{"compound": "tetragonal Mg2NbPd3", "space_group": "P4/mmm", "system": "(110) face, 8.2 Å thin film", "method": "DFT (PBEsol)", "density of states within about 0.2 eV of the Fermi level [states/eV per atom]": 0.592}
{"compound": "tetragonal V2RuSi2", "space_group": "P4/mbm", "method": "DFT (r2SCAN)", "density [g/cm³]": 6.653, "mean distance to the nearest neighbour [Å]": 2.404, "lattice constant a [Å]": 6.303, "lattice constant c [Å]": 3.255, "mean distance from V to its 15 nearest neighbours [Å]": 2.826}
{"compound": "InGa3TeSe3", "space_group": "P3m1", "system": "Bi substituting for Te, 1 in 4", "method": "HSE06+D3(BJ)", "calculated widest gap near the Fermi level [eV]": 0.395, "calculated gap between filled and empty levels [eV]": 0.000}
{"compound": "LN-type zinc metatitanate", "system": "As(O), 1 of 24 replaced", "method": "DFT (PBEsol)", "net spin moment of the cell [μB]": 1, "largest spin moment on one atom [μB]": 0.292}